## tetragonal PtCrHfO6 (space group P4_2nm, tetragonal)
DFT (r2SCAN) results
VB effective density of states at 300 K: 3.5e+19 cm⁻³
separation of the two highest valence bands in the VBM spin channel: 0.00 eV
magnitude of the VBM offset between spin channels: 0.36 eV

## triclinic Ca2MnV2O8·2H2O (space group P-1, triclinic)
r²SCAN+U results
VB effective density of states at 300 K: 1.4e+20 cm⁻³
separation of the two highest valence bands in the VBM spin channel: 0.52 eV
magnitude of the VBM offset between spin channels: 1.63 eV

## Na2UPu2S6 (space group C2/m)
r²SCAN+rVV10 results
VB effective density of states at 300 K: 1.2e+20 cm⁻³
separation of the two highest valence bands in the VBM spin channel: 0.32 eV
magnitude of the VBM offset between spin channels: 2.06 eV

## monoclinic Ca2WMoO6 (space group C2/m, monoclinic)
r²SCAN+U results
VB effective density of states at 300 K: 1.8e+20 cm⁻³
separation of the two highest valence bands in the VBM spin channel: 2.92 eV
magnitude of the VBM offset between spin channels: 0.56 eV

## monoclinic Mn6OF11 (space group Cm, monoclinic)
r²SCAN+U results
VB effective density of states at 300 K: 2.5e+20 cm⁻³
separation of the two highest valence bands in the VBM spin channel: 0.59 eV
magnitude of the VBM offset between spin channels: 0.73 eV

## LiEu(SO4)2 (space group P-4n2)
DFT (r2SCAN) results
VB effective density of states at 300 K: 2e+21 cm⁻³
separation of the two highest valence bands in the VBM spin channel: 0.00 eV
magnitude of the VBM offset between spin channels: 0.25 eV

## tetragonal CuVF6 (space group I4/mmm, tetragonal)
DFT (r2SCAN) results
VB effective density of states at 300 K: 5e+20 cm⁻³
separation of the two highest valence bands in the VBM spin channel: 0.78 eV
magnitude of the VBM offset between spin channels: 1.70 eV

## orthorhombic RbMgCrF6 (space group Imma, orthorhombic)
r²SCAN+U results
VB effective density of states at 300 K: 6.5e+20 cm⁻³
separation of the two highest valence bands in the VBM spin channel: 0.00 eV
magnitude of the VBM offset between spin channels: 1.78 eV

## K2Fe2Br7 (space group P-1)
r²SCAN+U+rVV10 results
VB effective density of states at 300 K: 4.9e+20 cm⁻³
separation of the two highest valence bands in the VBM spin channel: 0.13 eV
magnitude of the VBM offset between spin channels: 0.44 eV

## triclinic Na2CeNpBr8 (space group P-1, triclinic)
r²SCAN+U results
VB effective density of states at 300 K: 5.5e+20 cm⁻³
separation of the two highest valence bands in the VBM spin channel: 0.09 eV
magnitude of the VBM offset between spin channels: 1.77 eV

## tetragonal Sr4MnF10 (space group I4/m, tetragonal)
r²SCAN+U results
VB effective density of states at 300 K: 1.1e+21 cm⁻³
separation of the two highest valence bands in the VBM spin channel: 0.00 eV
magnitude of the VBM offset between spin channels: 1.49 eV

## BaMn2Si2O7 (space group C2/c)
r²SCAN+U results
VB effective density of states at 300 K: 4.7e+20 cm⁻³
separation of the two highest valence bands in the VBM spin channel: 0.00 eV
magnitude of the VBM offset between spin channels: 0.35 eV

## C16H16CuN2S4 (space group P21/c)
r²SCAN+rVV10 results
VB effective density of states at 300 K: 5.5e+20 cm⁻³
separation of the two highest valence bands in the VBM spin channel: 0.00 eV
magnitude of the VBM offset between spin channels: 1.26 eV

## VOF (space group Pnma)
r²SCAN+U results
VB effective density of states at 300 K: 3e+20 cm⁻³
separation of the two highest valence bands in the VBM spin channel: 0.00 eV
magnitude of the VBM offset between spin channels: 2.64 eV

## tetragonal C12H36Br2P4Tc (space group I-42m, tetragonal)
r²SCAN+rVV10 results
VB effective density of states at 300 K: 3.3e+20 cm⁻³
separation of the two highest valence bands in the VBM spin channel: 0.83 eV
magnitude of the VBM offset between spin channels: 0.28 eV

## hexagonal Ba3V2O3S4 (space group P6_3, hexagonal)
DFT (r2SCAN) results
VB effective density of states at 300 K: 4.3e+20 cm⁻³
separation of the two highest valence bands in the VBM spin channel: 0.00 eV
magnitude of the VBM offset between spin channels: 0.78 eV

## trigonal Cs3Na2UCl9 (space group P-3m1, trigonal)
r²SCAN+U results
VB effective density of states at 300 K: 7.2e+20 cm⁻³
separation of the two highest valence bands in the VBM spin channel: 0.00 eV
magnitude of the VBM offset between spin channels: 0.08 eV

## orthorhombic Tl2VF6 (space group Immm, orthorhombic)
r²SCAN+U results
VB effective density of states at 300 K: 1.1e+21 cm⁻³
separation of the two highest valence bands in the VBM spin channel: 1.46 eV
magnitude of the VBM offset between spin channels: 1.45 eV

## monoclinic BaFe(AsO4)2 (space group C2, monoclinic)
r²SCAN+U results
VB effective density of states at 300 K: 2.5e+20 cm⁻³
separation of the two highest valence bands in the VBM spin channel: 0.15 eV
magnitude of the VBM offset between spin channels: 0.03 eV

## C14H14F2N2NiO10S2 (space group P-1)
r²SCAN+rVV10 results
VB effective density of states at 300 K: 5.5e+20 cm⁻³
separation of the two highest valence bands in the VBM spin channel: 0.21 eV
magnitude of the VBM offset between spin channels: 0.06 eV

## monoclinic GdBr2Cl (space group C2/m, monoclinic)
r²SCAN+rVV10 results
VB effective density of states at 300 K: 1.3e+20 cm⁻³
separation of the two highest valence bands in the VBM spin channel: 0.13 eV

## monoclinic Na3GdBr6 (space group P2_1/c, monoclinic)
r²SCAN+rVV10 results
VB effective density of states at 300 K: 4.7e+19 cm⁻³
separation of the two highest valence bands in the VBM spin channel: 0.05 eV
magnitude of the VBM offset between spin channels: 0.11 eV

## orthorhombic KYbMo2O8 (space group Pbcn, orthorhombic)
DFT (r2SCAN) results
VB effective density of states at 300 K: 1.6e+20 cm⁻³
separation of the two highest valence bands in the VBM spin channel: 0.00 eV
magnitude of the VBM offset between spin channels: 0.14 eV

## triclinic Pr2RhNpO8 (space group P-1, triclinic)
DFT (r2SCAN) results
VB effective density of states at 300 K: 2.4e+20 cm⁻³
separation of the two highest valence bands in the VBM spin channel: 0.38 eV
magnitude of the VBM offset between spin channels: 0.18 eV